DFT results

## CaMgTe2 (calcium magnesium telluride) (P3m1), neutral Mg_i defect, under +1.2% of biaxial strain in the (0001) plane, 36-atom cell, from the pure elements
MACE-MPA-0 (machine-learned potential) results
energy of formation: 1.49 eV

## Sr-Bi compound SrBi3 (Pm-3m), (1 1 1) facet, 5.8 Å film
vdW-DF-cx results
calculated VBM–CBM gap: 0.00 eV
experiment: bulk SrBi3 (L1_2, Pm-3m): band gap = 0 eV (a metal, no gap)

## SrCd2P2 (strontium cadmium phosphide), (0001)-oriented film, about 15 Å thick (on the ordered crystal's own axes), with Mg for the outermost Cd
PBE results
electron affinity χ: 2.73 eV

## In5N2As3 (Cm)
r2SCAN results
density of electronic states g(E) within roughly 0.4 eV on either side of the Fermi level: 0.125 states/eV per atom